Sr$_5$Pb$_3$F [Fmmm], neutral F self-interstitial (F$_{\mathrm{i}}$), calculated in a cell of 36 atoms
functional: LDA
density of states within about 0.4 eV of the Fermi level: 0.600 states/eV per atom